Simulation summary

With PBEsol on r2SCAN+rVV10 geometries, we obtain for La-doped anatase TiO2 with 2 La on the Ti sublattice and 2 H at interstitial sites per 8 f.u. (minimum-energy configuration among those examined, no residual stress, sp. gr. P-1, anatase parent-cell axes (a ≤ b)) (remark: this method missed its lab check; the anatase cell is partly reconstructed) an ε∞ along a of 5.52, an optical dielectric constant along the b axis of 5.12 and a cc component of the high-frequency dielectric tensor ε∞ of 4.90.
With GGA-PBEsol, we obtain for an anatase TiO2 supercell of 16 formula units with 2 Ti replaced by Dy and 1 O vacancy (lowest-energy configuration found, zero stress, space group P1, axes of the ideal anatase cell with a ≤ b) (remark: the same calculation in PBEsol on the r2SCAN+rVV10 structure missed its lab check; the anatase cell is probably only metastable) an ε∞ along a of 6.14, an optical dielectric constant along the b axis of 5.84 and a cc component of the high-frequency dielectric tensor ε∞ of 5.60.
Calculations on the RP-type layered perovskite Sr5Ti4O13 ((001) film clamped to the lattice of SrVO3, space group Ccce, the ideal Ruddlesden-Popper cell's axes a ≤ b) with LDA (remark: the same calculation in PBEsol on the r2SCAN+rVV10 structure missed its lab check) yield an ε∞ along a of 5.93, an optical dielectric constant along the b axis of 5.93 and a cc component of the high-frequency dielectric tensor ε∞ of 5.63.
Calculations on perovskite SrTiO3 with 2 Al for Ti and 1 O vacancy in 4 formula units (lowest arrangement found, stress-free, space group P4/mmm, pseudocubic axes a ≤ b ≤ c) with GGA-PBEsol (remark: the same calculation in PBEsol on the r2SCAN+rVV10 structure missed its lab check) yield an ε∞ along a of 4.76, an optical dielectric constant along the b axis of 4.76 and a cc component of the high-frequency dielectric tensor ε∞ of 5.02.
With PBEsol on r2SCAN+rVV10 geometries, we obtain for a (111) superlattice of perovskite SrTiO3 and CaZrO3 (1 and 1 cation planes in turn, stress-free, space group Pc, pseudocubic axes a ≤ b ≤ c) (remark: this method missed its lab check) an ε∞ along a of 5.36, an optical dielectric constant along the b axis of 5.38 and a cc component of the high-frequency dielectric tensor ε∞ of 5.38.
With LDA, we obtain for a Ruddlesden-Popper Sr3Ti2O7 supercell (2 f.u.) containing 1 K on the Sr sublattice and 1 Ta on the Ti sublattice (lowest arrangement found, stress-free, space group C2, the ideal Ruddlesden-Popper cell's axes a ≤ b) (remark: the same calculation in PBEsol on the r2SCAN+rVV10 structure missed its lab check; its symmetry isn't settled) an ε∞ along a of 5.27, an optical dielectric constant along the b axis of 5.22 and a cc component of the high-frequency dielectric tensor ε∞ of 4.91.
With PBEsol on r2SCAN+rVV10 geometries, we obtain for TiO2 in the rutile structure ((110) film strained to 25% of the lattice mismatch with IrO2, space group P42/mnm, ideal rutile axes with a ≤ b) (remark: this method missed its lab check; its symmetry isn't settled; one mode may be slightly unstable) an ε∞ along a of 7.57, an optical dielectric constant along the b axis of 7.57 and a cc component of the high-frequency dielectric tensor ε∞ of 8.89.
Calculations on Ba-alloyed SrTiO3 perovskite with 3 Ba on the Sr sublattice per 4 formula units (lowest arrangement found, (001) film at 0% biaxial strain, space group Pm, pseudocubic axes a ≤ b) with PBEsol on r2SCAN+rVV10 geometries (remark: this method missed its lab check; for one orientation of the dopants) yield an ε∞ along a of 6.03, an optical dielectric constant along the b axis of 6.03 and a cc component of the high-frequency dielectric tensor ε∞ of 6.05.
With PBEsol on r2SCAN+rVV10 geometries, we obtain for Hf-substituted Ruddlesden-Popper Sr4Ti3O10 (1 Hf on Ti sites per 2 f.u.) (cell and ions fully relaxed at 0 GPa, C2/m, Ruddlesden-Popper prototype axes ordered a ≤ b) (remark: this method missed its lab check) an ε∞ along a of 5.45, an optical dielectric constant along the b axis of 5.45 and a cc component of the high-frequency dielectric tensor ε∞ of 5.28.
Calculations on Zr-alloyed BaTiO3 perovskite with 4 Zr on the Ti sublattice per 8 formula units (unstressed Cc phase, one quasi-random configuration, a ≤ b ≤ c in the pseudocubic frame) with LDA (remark: the same calculation in PBEsol on the r2SCAN+rVV10 structure missed its lab check) yield an ε∞ along a of 5.40, an optical dielectric constant along the b axis of 5.37 and a cc component of the high-frequency dielectric tensor ε∞ of 5.37.
Calculations on TiO2 in the rutile structure ((001) film strained to 25% of the lattice mismatch with RhO2, space group P42/mnm, ideal rutile axes with a ≤ b) with PBEsol on r2SCAN+rVV10 geometries (remark: this method missed its lab check) yield an ε∞ along a of 7.47, an optical dielectric constant along the b axis of 7.47 and a cc component of the high-frequency dielectric tensor ε∞ of 8.81.
Calculations on rutile TiO2 ((110) film strained 50% of the way to the lattice of SnO2, space group Ima2, the ideal rutile cell's axes a ≤ b) with GGA-PBEsol (remark: the same calculation in PBEsol on the r2SCAN+rVV10 structure missed its lab check; its symmetry isn't settled) yield an ε∞ along a of 7.01, an optical dielectric constant along the b axis of 7.01 and a cc component of the high-frequency dielectric tensor ε∞ of 7.44.
With GGA-PBEsol, we obtain for TiO2 in the rutile structure (fully strained epitaxial (111) film on RuO2, monoclinic Cm phase, ideal rutile axes, a ≤ b) (remark: the same calculation in PBEsol on the r2SCAN+rVV10 structure missed its lab check; its symmetry isn't settled) an ε∞ along a of 7.19, an optical dielectric constant along the b axis of 7.19 and a cc component of the high-frequency dielectric tensor ε∞ of 8.52.
With LDA, we obtain for TiO2 in the rutile structure ((100) film at -1% biaxial strain, space group Pnnm, the ideal rutile cell's axes) (remark: the same calculation in PBEsol on the r2SCAN+rVV10 structure missed its lab check) an ε∞ along a of 7.45, an optical dielectric constant along the b axis of 7.29 and a cc component of the high-frequency dielectric tensor ε∞ of 8.84.
Calculations on perovskite SrZrO3 ((001) film at -1% biaxial strain, space group P21/m, pseudocubic axes a ≤ b) with GGA-PBEsol (remark: the same calculation in PBEsol on the r2SCAN+rVV10 structure missed its lab check) yield an ε∞ along a of 4.67, an optical dielectric constant along the b axis of 4.65 and a cc component of the high-frequency dielectric tensor ε∞ of 4.69.
Calculations on rutile TiO2 with 1 Al for Ti and 1 interstitial H in 8 formula units (lowest arrangement found, (001) film at +2% biaxial strain, space group P1, the ideal rutile cell's axes a ≤ b) with LDA (remark: the same calculation in PBEsol on the r2SCAN+rVV10 structure missed its lab check) yield an ε∞ along a of 6.27, an optical dielectric constant along the b axis of 6.38 and a cc component of the high-frequency dielectric tensor ε∞ of 7.53.
With GGA-PBEsol, we obtain for Ruddlesden-Popper Ba2TiO4 ((001) film at 0% biaxial strain, space group Fmm2, the ideal Ruddlesden-Popper cell's axes a ≤ b) (remark: the same calculation in PBEsol on the r2SCAN+rVV10 structure missed its lab check) an ε∞ along a of 5.27, an optical dielectric constant along the b axis of 5.27 and a cc component of the high-frequency dielectric tensor ε∞ of 5.03.
Calculations on Hf-alloyed SrTiO3 perovskite with 1 Hf on the Ti sublattice per 4 formula units (stress-free, space group P1, pseudocubic axes a ≤ b ≤ c) with r2SCAN+rVV10 (remark: not checked against measurements; its symmetry isn't settled; from finite fields, so perhaps 2-3% low) yield an ε∞ along a of 5.06, an optical dielectric constant along the b axis of 5.06 and a cc component of the high-frequency dielectric tensor ε∞ of 4.94.
With LDA, we obtain for LaLuO3 with the perovskite structure (epitaxial (001) film, +2% in-plane biaxial strain, P21/m symmetry, axes apc ≤ bpc) (remark: the same calculation in PBEsol on the r2SCAN+rVV10 structure missed its lab check) an ε∞ along a of 4.72, an optical dielectric constant along the b axis of 4.50 and a cc component of the high-frequency dielectric tensor ε∞ of 4.69.
Calculations on Ga/Cl co-substituted anatase TiO2 with 1 Ga on the Ti sublattice and 1 Cl on the O sublattice per 16 f.u. (lowest-energy configuration found, zero stress, space group P1, axes of the ideal anatase cell with a ≤ b) with LDA (remark: the same calculation in PBEsol on the r2SCAN+rVV10 structure missed its lab check) yield an ε∞ along a of 6.67, an optical dielectric constant along the b axis of 6.64 and a cc component of the high-frequency dielectric tensor ε∞ of 6.10.
With LDA, we obtain for perovskite-type CaTiO3 co-doped on the Ti sublattice with 1 Al and 1 Ta per 8 formula units (lowest-energy configuration found, zero stress, space group P-1, pseudocubic axes with a ≤ b ≤ c) (remark: the same calculation in PBEsol on the r2SCAN+rVV10 structure missed its lab check) an ε∞ along a of 5.79, an optical dielectric constant along the b axis of 5.83 and a cc component of the high-frequency dielectric tensor ε∞ of 5.82.
With PBEsol on r2SCAN+rVV10 geometries, we obtain for In/Cl co-substituted anatase TiO2 with 2 In on the Ti sublattice and 2 Cl on the O sublattice per 8 f.u. (most stable of the configurations considered, cell and ions relaxed without stress, Cm (No. 8), a ≤ b along the ideal anatase axes) (remark: this method missed its lab check; the anatase cell is probably only metastable) an ε∞ along a of 5.18, an optical dielectric constant along the b axis of 4.66 and a cc component of the high-frequency dielectric tensor ε∞ of 5.02.
Calculations on SrCeO3 with the perovskite structure (stress-free Pnma crystal, a ≤ b ≤ c along the pseudocubic cell edges) with LDA (remark: the same calculation in PBEsol on the r2SCAN+rVV10 structure missed its lab check) yield an ε∞ along a of 5.22, an optical dielectric constant along the b axis of 5.32 and a cc component of the high-frequency dielectric tensor ε∞ of 5.32.
With PBEsol on r2SCAN+rVV10 geometries, we obtain for a superlattice of alternating (100) layers of anatase TiO2 and ZrO2 (1 and 1 cation planes in turn, stress-free, space group P21/m, the ideal anatase cell's axes) (remark: this method missed its lab check) an ε∞ along a of 5.28, an optical dielectric constant along the b axis of 5.48 and a cc component of the high-frequency dielectric tensor ε∞ of 5.08.